Simulation summary

Ru grain-boundary diffusion in fcc Rh along the Σ5 (210)[001] symmetric tilt boundary; RPBE (remark: the same calculation in r2SCAN missed its lab check); Em of the Ru–vacancy complex on Rh sites, ∥ [1-20]: 1.32 eV; Em of the Ru interstitial/interstitialcy along [001]: 0.89 eV; Em of the Ru interstitial/interstitialcy along [1-20]: 1.07 eV